Calculated properties

Li2ZnMo2O8 (No. 146), (11-20)-oriented surface, on: cation
functional: r2SCAN
adsorption energy of H2O on a metal or metalloid ion: -1.55 eV
adsorption energy of NH3 on a metal or metalloid ion: -1.94 eV
adsorption energy of H2O on a metal or metalloid ion less that of NH3: 0.39 eV